{"formula": "CaNbVIr2 intermetallic", "sg": "I-4m2, no. 119", "xc": "DFT-r2SCAN", "number of electrons in occupied 4d states per Nb atom": 4.4, "DOS-weighted average of E − E_F over occupied Nb 4d states [eV]": -3.00, "number of electrons in occupied 3d states per V atom": 3.9, "DOS-weighted average of E − E_F over occupied V 3d states [eV]": -2.20, "number of electrons in occupied 5d states per Ir atom": 8.0, "DOS-weighted average of E − E_F over occupied Ir 5d states [eV]": -3.66}
{"formula": "CuNiCo4S8", "sg": "F-43m", "xc": "DFT-r2SCAN", "number of electrons in occupied 3d states per Cu atom": 9.6, "DOS-weighted average of E − E_F over occupied Cu 3d states [eV]": -2.86, "number of electrons in occupied 3d states per Ni atom": 8.6, "DOS-weighted average of E − E_F over occupied Ni 3d states [eV]": -2.18, "number of electrons in occupied 3d states per Co atom": 7.7, "DOS-weighted average of E − E_F over occupied Co 3d states [eV]": -1.99}
{"formula": "Zr6CoSb2 (zirconium cobalt antimonide)", "sg": "P-62m, no. 189", "xc": "DFT-r2SCAN", "number of electrons in occupied 4d states per Zr atom": 3.1, "DOS-weighted average of E − E_F over occupied Zr 4d states [eV]": -1.66, "number of electrons in occupied 3d states per Co atom": 7.8, "DOS-weighted average of E − E_F over occupied Co 3d states [eV]": -1.89, "number of electrons in occupied 5s states per Sb atom": 1.5, "DOS-weighted average of E − E_F over occupied Sb 5s states [eV]": -10.20}
{"formula": "FeAl2SnO6", "sg": "P1", "xc": "r2SCAN+U", "number of electrons in occupied 5p states per Sn atom": 0.9, "centroid of the occupied Sn 5p PDOS (E_VBM = 0) [eV]": -5.95, "number of electrons in occupied 2p states per O atom": 5.1, "centroid of the occupied O 2p PDOS (E_VBM = 0) [eV]": -4.61}
{"formula": "Na5Fe3F14 (sodium iron fluoride)", "sg": "P21/c, no. 14", "xc": "r2SCAN+U", "number of electrons in occupied 3d states per Fe atom": 5.5, "centroid of the occupied Fe 3d PDOS (E_VBM = 0) [eV]": -5.27, "number of electrons in occupied 2p states per F atom": 5.7, "centroid of the occupied F 2p PDOS (E_VBM = 0) [eV]": -2.32}
{"formula": "RbCuIrBr6 (rubidium copper iridium bromide)", "sg": "C2, no. 5", "xc": "r2SCAN+rVV10", "number of electrons in occupied 4p states per Br atom": 5.4, "centroid of the occupied Br 4p PDOS (E_VBM = 0) [eV]": -2.77}
{"formula": "Hf2TiAlC", "sg": "P4/mmm", "xc": "DFT-r2SCAN", "number of electrons in occupied 2p states per C atom": 3.4, "DOS-weighted average of E − E_F over occupied C 2p states [eV]": -3.87}
{"formula": "Y2MgIr3Si4 (yttrium magnesium iridium silicide)", "sg": "P-4m2, no. 115", "xc": "DFT-r2SCAN", "number of electrons in occupied 4d states per Y atom": 2.1, "DOS-weighted average of E − E_F over occupied Y 4d states [eV]": -2.73, "number of electrons in occupied 5d states per Ir atom": 8.2, "DOS-weighted average of E − E_F over occupied Ir 5d states [eV]": -3.29, "number of electrons in occupied 3p states per Si atom": 3.0, "DOS-weighted average of E − E_F over occupied Si 3p states [eV]": -3.79}
{"formula": "Y2Pd3AuAl4", "sg": "P-4m2", "xc": "DFT-r2SCAN", "number of electrons in occupied 4d states per Y atom": 1.9, "DOS-weighted average of E − E_F over occupied Y 4d states [eV]": -2.19, "number of electrons in occupied 4d states per Pd atom": 9.3, "DOS-weighted average of E − E_F over occupied Pd 4d states [eV]": -3.73, "number of electrons in occupied 5d states per Au atom": 9.6, "DOS-weighted average of E − E_F over occupied Au 5d states [eV]": -5.56}
{"formula": "Ca4Zn3 intermetallic", "sg": "R-3m, no. 166", "xc": "DFT-r2SCAN", "number of electrons in occupied 3d states per Zn atom": 10, "DOS-weighted average of E − E_F over occupied Zn 3d states [eV]": -7.19}
{"formula": "Nb2La2O5S2", "sg": "I4/mmm, no. 139", "xc": "DFT-r2SCAN", "number of electrons in occupied 5d states per La atom": 1.3, "DOS-weighted average of E − E_F over occupied La 5d states [eV]": -5.18, "number of electrons in occupied 4f states per La atom": 0.2, "DOS-weighted average of E − E_F over occupied La 4f states [eV]": -4.05, "number of electrons in occupied 4d states per Nb atom": 2.9, "DOS-weighted average of E − E_F over occupied Nb 4d states [eV]": -5.21}
{"formula": "Pd4Te3Br4", "sg": "P-1, no. 2", "xc": "r2SCAN+rVV10", "number of electrons in occupied 4p states per Br atom": 5.4, "centroid of the occupied Br 4p PDOS (E_VBM = 0) [eV]": -2.74}
{"formula": "BiNpBr6", "sg": "C2/m", "xc": "r2SCAN+rVV10", "number of electrons in occupied 4p states per Br atom": 5.3, "centroid of the occupied Br 4p PDOS (E_VBM = 0) [eV]": -2.96}
{"formula": "SrAg4Bi2 intermetallic", "sg": "R-3m, no. 166", "xc": "DFT-r2SCAN", "number of electrons in occupied 4d states per Ag atom": 9.9, "DOS-weighted average of E − E_F over occupied Ag 4d states [eV]": -4.99, "number of electrons in occupied 6s states per Bi atom": 1.8, "DOS-weighted average of E − E_F over occupied Bi 6s states [eV]": -11.41, "number of electrons in occupied 6p states per Bi atom": 4.3, "DOS-weighted average of E − E_F over occupied Bi 6p states [eV]": -2.73}
{"formula": "C44H22F4N4", "sg": "P-1, no. 2", "xc": "r2SCAN+rVV10", "number of electrons in occupied 2p states per C atom": 2.7, "centroid of the occupied C 2p PDOS (E_VBM = 0) [eV]": -5.08, "number of electrons in occupied 1s states per H atom": 0.7, "centroid of the occupied H 1s PDOS (E_VBM = 0) [eV]": -5.52, "number of electrons in occupied 2p states per N atom": 3.4, "centroid of the occupied N 2p PDOS (E_VBM = 0) [eV]": -3.76}
{"formula": "Ag2BiF6 (silver bismuth fluoride)", "sg": "Pmn21, no. 31", "xc": "DFT-r2SCAN", "number of electrons in occupied 4d states per Ag atom": 9.6, "DOS-weighted average of E − E_F over occupied Ag 4d states [eV]": -2.00, "number of electrons in occupied 6s states per Bi atom": 1.9, "DOS-weighted average of E − E_F over occupied Bi 6s states [eV]": -8.29, "number of electrons in occupied 6p states per Bi atom": 0.9, "DOS-weighted average of E − E_F over occupied Bi 6p states [eV]": -5.24}
{"formula": "CrPd14Bi intermetallic", "sg": "P4/mmm, no. 123", "xc": "DFT-r2SCAN", "number of electrons in occupied 6p states per Bi atom": 2.9, "DOS-weighted average of E − E_F over occupied Bi 6p states [eV]": -4.75}
{"formula": "NbRhGe (niobium rhodium germanide)", "sg": "Pnma, no. 62", "xc": "DFT-r2SCAN", "number of electrons in occupied 4p states per Ge atom": 2.9, "DOS-weighted average of E − E_F over occupied Ge 4p states [eV]": -4.01}
{"formula": "BiAgCs2Cl6 double perovskite", "sg": "Fm-3m, no. 225", "xc": "r2SCAN+rVV10", "number of electrons in occupied 6p states per Bi atom": 1.9, "number of electrons in occupied 3p states per Cl atom": 5.6, "centroid of the occupied Cl 3p PDOS (E_VBM = 0) [eV]": -2.92}
{"formula": "BaPt2InGa intermetallic", "sg": "P4/nmm, no. 129", "xc": "DFT-r2SCAN", "number of electrons in occupied 5p states per Ba atom": 5.9, "DOS-weighted average of E − E_F over occupied Ba 5p states [eV]": -13.35, "number of electrons in occupied 5d states per Pt atom": 9.1, "DOS-weighted average of E − E_F over occupied Pt 5d states [eV]": -3.15, "number of electrons in occupied 5s states per In atom": 1.3, "DOS-weighted average of E − E_F over occupied In 5s states [eV]": -5.55}
{"formula": "Cs3TlCe2Se6", "sg": "C2/m", "xc": "r2SCAN+rVV10", "number of electrons in occupied 5p states per Cs atom": 6.0, "centroid of the occupied Cs 5p PDOS (E_VBM = 0) [eV]": -8.48, "number of electrons in occupied 6s states per Tl atom": 1.9, "centroid of the occupied Tl 6s PDOS (E_VBM = 0) [eV]": -3.77, "number of electrons in occupied 6p states per Tl atom": 1.1, "number of electrons in occupied 5d states per Ce atom": 2.1}
{"formula": "TlSn2Br5 (thallium tin bromide)", "sg": "I4/mcm, no. 140", "xc": "r2SCAN+rVV10", "number of electrons in occupied 6s states per Tl atom": 2.0, "centroid of the occupied Tl 6s PDOS (E_VBM = 0) [eV]": -3.57, "number of electrons in occupied 6p states per Tl atom": 0.8, "number of electrons in occupied 5s states per Sn atom": 1.9, "centroid of the occupied Sn 5s PDOS (E_VBM = 0) [eV]": -4.82, "number of electrons in occupied 5p states per Sn atom": 1.5}
{"formula": "Ca3AgSi3", "sg": "C2/m", "xc": "DFT-r2SCAN", "number of electrons in occupied 4d states per Ag atom": 9.8, "DOS-weighted average of E − E_F over occupied Ag 4d states [eV]": -5.32, "number of electrons in occupied 3p states per Si atom": 3.7, "DOS-weighted average of E − E_F over occupied Si 3p states [eV]": -2.40}
{"formula": "Sc4InS2 (scandium indium sulfide)", "sg": "Cmcm, no. 63", "xc": "DFT-r2SCAN", "number of electrons in occupied 3d states per Sc atom": 1.9, "DOS-weighted average of E − E_F over occupied Sc 3d states [eV]": -2.21, "number of electrons in occupied 5s states per In atom": 1.3, "DOS-weighted average of E − E_F over occupied In 5s states [eV]": -5.69, "number of electrons in occupied 5p states per In atom": 2.8, "DOS-weighted average of E − E_F over occupied In 5p states [eV]": -1.69}